| Compound | Space group | Case | Theory | Remark | Result |
|---|---|---|---|---|---|
| Co4MnTi | F-43m, No. 216 | - | DFT-r2SCAN | doubtful | lattice constant a 6.644 Å |
| Cd2S2TeZn(010) | Cm, No. 8 | t_film = 8.3 Å | DFT (LDA) | - | theoretical band gap 1.6 eV |
| CdMgSe4Zn2 | Pmm2, No. 25 | Zn_Cd^0 defect, 32-atom host supercell, chemical potentials taken from the elemental phases | DFT-PBEsol | - | defect formation energy -0.2 eV |
| Ru3Ga | P63/mmc | - | LAK | - | theoretical band gap 0.0 eV |
| Fe3PtPd2 | Pmmm | neutral Pd vacancy, 36-atom cell, from the pure elements | DFT-PBEsol | - | defect formation energy 2.3 eV |
| Ti4Ru5Ga | P4/mmm | (110) surface, 6.5 Å film | DFT-PBEsol | - | surface energy 2.7 J/m² |
| HfNb2Ta2 | - | slab model of the (0001) surface, roughly 10 angstroms thick, using the ordered phase's crystallographic axes, outermost tantalum atoms replaced by titanium | DFT-r2SCAN | doubtful | work function 3.7 eV |
| As2Ca | Pnma, No. 62 | - | DFT-r2SCAN | - | energy of formation -0.9 eV per atom |